DFT results

| formula | symmetry | method | result |
|---|---|---|---|
| (302) Sc2CaO4 surface | Pnma | r²SCAN | γ_surf 1.4 J m-2 |
| ThTb6Se8 | Cmcm | r²SCAN | volume per atom 25 Å³/atom |
| Hg2Rh4PrB2 | P6/mmm | r²SCAN | heat of formation -0.5 eV atom⁻¹ |
| (001) Pt9Co4Fe2Cr surface | P4/mmm | r²SCAN | γ_surf 2.0 J m-2 |
| (0001) MoTa3S6 surface | P63/mcm | r2SCAN+rVV10 | work function φ 4.0 eV |
| Ba2CuO(PO4) | Pbcm | the study of doping limits (r2SCAN, against HSE06's band edges) | n-type doping limit below the conduction band minimum 2.78 eV |
| Mg10Li2N3F13 | I4/mmm | r2SCAN+rVV10 | modulus of elasticity in shear 74 GPa; Young's modulus E 180 GPa |
| KHf6N8 | P-3m1 | HSE | calculated energy gap 0.0 eV |